Computed values

r2SCAN meta-GGA predicts that tetragonal ZrTi2Mn intermetallic (space group P4/mmm, #123) has a DOS within ~0.2 eV of EF of 1.072 states/eV per atom and a Fermi-surface average of vF of 2.411 10⁵ m/s.